* reaction Ir(hfac)(CO)2* → Ir(hfac)(CO)* + CO* on Ir(211), hfac: hexafluoroacetylacetonate: rev-vdW-DF2 Ir-C separation at the saddle point for the dissociating bond 2.30 Å, magnitude of the TS imaginary frequency with the slab atoms held fixed 178 cm^-1, net QTAIM charge on the adsorbate in the transition state -0.90 e, change in forward activation energy on including zero-point energy -0.02 eV